{"compound": "Li2MnNpS4", "space_group": "P2/m", "method": "r2SCAN", "average Bader volume per Li atom [Å³]": 3.8, "average Bader volume per Mn atom [Å³]": 11.8, "average Bader volume per Np atom [Å³]": 18.4, "average Bader volume per S atom [Å³]": 28.8}
{"compound": "yttrium cobalt silicide YCo4Si", "space_group": "#187", "method": "r2SCAN", "average Bader volume per Y atom [Å³]": 14.3, "average Bader volume per Co atom [Å³]": 13.5, "average Bader volume per Si atom [Å³]": 14.4}